Task: estimate the DFT (r2SCAN) result for Zr4Ag4AlGa3 in Imm2 (remark: doubtful: the cell and its end members may not have kept one structure).
Answer: excess enthalpy over a mechanical mixture of P-6m2 ZrAgAl and P-6m2 ZrAgGa -0.451 meV/atom

Q: What does mBEEF give for Zr2Ag2AlGa in P-6m2 (remark: doubtful: it includes the strain energy of another functional's geometry)?
A: The excess enthalpy over a mechanical mixture of P-6m2 ZrAgAl and P-6m2 ZrAgGa is -1.238 meV/atom.